Computed values

formula	symmetry	system	theory	remark	work function [eV]
ZnCuAgPt(110) surface	Pmm2	4.5 Å thin film	optB88-vdW	doubtful: the k-mesh, or the interpolation on it, may be too coarse	5.1